Computed values

Q: What does r2SCAN+rVV10 give for aminated monoclinic HfO2(001), with 3.8 bridging NH2 and 3.8 bridging OH per nm², after replacing 3.8 NH2 per nm² by F (1.05 nm² cell) (remark: the starting surface has a lower form)?
A: The number of broken back bonds in the cell is 0.0.